Simulation summary

compound  case  theory  remark  transition-state interatomic distance of the H–N bond made in the reaction [angstrom]  transition-state interatomic distance of the Si–O bond made in the reaction [angstrom]  transition-state interatomic distance of the O–H bond broken in the reaction [angstrom]  transition-state interatomic distance of the Si–N bond broken in the reaction [angstrom]  lower bound on the size of the imaginary frequency along the reaction coordinate at the TS [cm⁻¹]
hydroxylated monoclinic ZrO2(-111), with 2.3 terminal OH, 2.3 bridging OH and 2.3 H2O per nm²  reaction O-H* + SiH2(NEt2)2 → O-SiH2(NEt2)* + HNEt2 (first ligand exchange), 1.33 nm² cell  r2SCAN+rVV10  the saddle covers only part of the step  1.02  1.64  3.90  2.43  47